DFT results

Q: What does DD-PBE0 on HSE06 geometries give for N substituting for O next to Cu at an interstitial site (N_O–Cuᵢ) in low quartz (SiO₂) (q = +1, S = 1/2, approximately C1 symmetry)?
A: The net spin on all the Cu atoms is 0.80 electrons, the net spin on all the N atoms is 0.11 electrons, the net spin on all the O atoms is 0.09 electrons and the net spin on all the Si atoms is 0.01 electrons.